Simulation summary

MGGAC run on Cs4Pb2Cl4IBr3 (space group Amm2) finished: hole effective mass (harmonic mean over directions) = 0.422 m_0, median optical transition energy = 8.427 eV